First-principles data

## TiYSc2O6 [R32, no. 155], at 10 GPa
DFT (PBE) results
unit-cell edge length a: 5.477 angstrom
c-axis length: 13.43 angstrom
mass per unit volume: 4.608 g cm⁻³
avg. NN distance rNN: 2.001 angstrom
d_min(Sc–first shell): 2.026 angstrom
longest Sc bond length in the first coordination shell: 2.100 angstrom